Simulation summary

Compound; System; Method; Remark; Result
Si(111), with one H on each top Si atom; etch step (*Si)GeBr3 + HF(g) + H2O(g) → *SiH + GeBr3F(g) + H2O(g) (HF breaking the last Ge-Si back bond, with H2O as the proton's relay), 1.15 nm² cell; r²SCAN+rVV10; -; "Ge-F distance at the transition state (a bond that the reaction forms) 1.85 Å; O-H distance at the transition state (a bond that the reaction forms) 0.99 Å; Si-H distance at the transition state (a bond that the reaction forms) 1.84 Å; fluorine–hydrogen separation in the transition state for the bond that breaks 1.68 angstrom; oxygen–hydrogen separation in the transition state for the bond that breaks 1.33 angstrom; germanium–silicon separation in the transition state for the bond that breaks 3.00 angstrom"
Si₀.₅Ge₀.₅(100)-2×1 capped with one F per dimer atom; "etch step (*Ge)GeF3 + HF(g) → *GeH + GeF4(g) (HF breaking the last Ge-Ge back bond; once the site has reacted with 2 F2), simulation cell with a 1.22 nm² cross-section parallel to the surface"; r²SCAN+rVV10; one random arrangement of the alloy; "r(Ge-F) at the TS, bond formed 1.90 angstrom; r(Ge-H) at the TS, bond formed 1.80 angstrom; interatomic F-H distance in the activated complex (bond cleaved by the reaction) 1.24 angstrom; Ge-Ge distance at the transition state, a bond that the reaction breaks 2.79 angstrom; lower bound on the barrier's imaginary frequency along the reaction coordinate at the transition state 984 1/cm"
germanium (100) surface in the 2×1 reconstruction with one hydrogen atom at each end of every dimer; etch step (*Ge)2(*GeH)GeH + HF(g) + H2O(g) → (*Ge)2(*GeH)GeF + H2(g) + H2O(g) (HF replacing H, with H2O as the proton's relay), computational cell spanning 1.28 nm² in the surface plane; r²SCAN+rVV10; -; "Ge-F distance at the transition state (a bond that the reaction forms) 2.03 Å; O-H distance at the transition state (a bond that the reaction forms) 1.02 Å; H-H distance at the transition state (a bond that the reaction forms) 0.93 Å; fluorine–hydrogen separation in the transition state for the bond that breaks 1.50 angstrom; oxygen–hydrogen separation in the transition state for the bond that breaks 1.34 angstrom; germanium–hydrogen separation in the transition state for the bond that breaks 1.80 angstrom"